First-principles data

(0001) surface of β-Si₃N₄ terminated by NH₂ (6.0 nm⁻²) and NH (6.0 nm⁻²), etch step (*N)2(*NH)SiH + HF(g) + H2O(g) → (*N)2SiHF···*NH2 + H2O(g) (HF adding across the Si-N back bond (to *NH), with H2O as the proton's relay), lateral cell size: 1.50 nm² / RPBE//r2SCAN+rVV10 (remark: r2SCAN+rVV10 missed its lab check on barriers) / activation energy from the adsorbed state 1.22 eV / ΔE_overall (maximum of later-state minus earlier-state energy, incl. desorption) 1.22 eV
otherwise clean germanium (001)-(2×1) surface, reaction Cl* + H* → HCl(g) (recombinative desorption) at facing atoms of two dimer rows (Ge-Cl and Ge-H), 2.56 nm² simulation cell / r2SCAN+rVV10 (remark: this method missed its lab check on barriers) / activation energy E_a 1.38 eV / activation energy of the reverse reaction starting from the adsorbed products 0.10 eV / ΔE‡_overall, largest rise from any state to a subsequent one, desorption step included 1.64 eV
dimerized Si(100)-(2×1) with one terminal Si-Cl bond per dimer atom, etch step (*Si)2(*SiCl)SnCl → the surface without it + SnCl2(g) (SnCl2 leaving, with its neighbour's Cl; Sn in place of the reacting Si atom), lateral cell size: 1.18 nm² / r2SCAN+rVV10 (remark: this method missed its lab check on barriers; a structure isn't fully relaxed; for the first to leave a perfect terrace; the saddle may be that of another motion) / reaction barrier 3.99 eV / backward barrier from a reaction intermediate 0.37 eV
α-cristobalite SiO₂(101) surface with 4.9 single silanol groups/nm², reaction O-AlMe(OiPr)* + N2O → O-Al(OMe)(OiPr)* + N2 (oxidant's insertion; following O-H* + AlMe2(OiPr) → O-AlMe(OiPr)* + CH4; the grafted Al is bonded to one O and one OH of the surface), computational cell spanning 1.63 nm^2 / RPBE//r2SCAN+rVV10 (remark: not checked against measurements) / activation energy from the adsorbed state 1.87 eV / energy of the activated complex with the isolated reactants taken as zero 1.97 eV / E_a,rev (from adsorbed products) 4.66 eV / effective activation barrier E_eff (maximum height of any state above any preceding state, desorption included) 1.97 eV
hydroxylated In₂O₃ (bixbyite) (111), 3.4 bridging OH/nm^2, reaction O-SnI3* + H2O → O-SnI2(OH)* + HI (co-reactant's ligand exchange; following O-H* + SnI4 → O-SnI3* + HI; the grafted Sn is bonded to one O and one OH of the surface), 1.78 nm² simulation cell / r2SCAN+rVV10 (remark: this method missed its lab check on barriers; a higher saddle may lie on the way; a lower path may exist; the barrier may be largely the molecule's release from another site) / activation energy from the adsorbed state 1.59 eV / ΔE‡ measured from the infinitely separated reactants 0.48 eV / activation energy of the reverse reaction starting from the adsorbed products 0.21 eV / ΔE‡_overall, largest rise from any state to a subsequent one, desorption step included 1.86 eV
Si(001)-(2×1):H, reaction GeH3SiH3(g) + H* → GeH3* + SiH4(g) (exchange with a surface group; the molecule's Ge atom gives one of its own H atoms to the leaving group, and takes the surface's) at a surface Ge atom next to Si, computational cell spanning 2.36 nm^2 / HSE06-D3(BJ)//r2SCAN+rVV10 (remark: not checked against measurements) / activation energy from the adsorbed state 1.60 eV / energy of the activated complex with the isolated reactants taken as zero 1.07 eV / E_a,rev (from adsorbed products) 1.89 eV / effective activation barrier E_eff (maximum height of any state above any preceding state, desorption included) 1.60 eV
fluorinated alpha-Al₂O₃(0001), 10.2 F/nm², ligand transfer F* + B(CH3)3 → CH3* + BF(CH3)2, which hands CH3 to a top Al atom (originally bonded to 2 O and 2 F), in-plane supercell area: 1.37 nm2 / rev-vdW-DF2//r2SCAN+rVV10 (remark: r2SCAN+rVV10 missed its lab check on barriers; the starting site has a lower form) / activation energy from the adsorbed state 0.37 eV / relative energy of the transition state, with the separated reactants as zero 0.13 eV / E_a,rev (from the adsorbed products) 0.23 eV